| formula | space group | method | ε2 at 0.5 eV excluding the intraband (Drude) term | ε2 at 0.75 eV excluding the intraband (Drude) term | ε2 at 1 eV excluding the intraband (Drude) term | ε2 at 1.25 eV excluding the intraband (Drude) term | ε2 at 1.5 eV excluding the intraband (Drude) term | ε2 at 2 eV excluding the intraband (Drude) term |
|---|---|---|---|---|---|---|---|---|
| ZrCoCu | Cmcm | r2SCAN | 79 | 40 | 34 | 32 | 33 | 29 |
| K2TlSeS | P21/m | r²SCAN+rVV10 | 0.30 | 0.00 | 0.00 | 0.00 | 0.08 | 0.70 |
| LaCu2As2O4Te2 | C2/m | r2SCAN | 8.4 | 6.8 | 1.4 | 0.76 | 1.3 | 13 |
| Sc2Ni9Sn | P4/mmm | r2SCAN | 48 | 50 | 47 | 42 | 41 | 26 |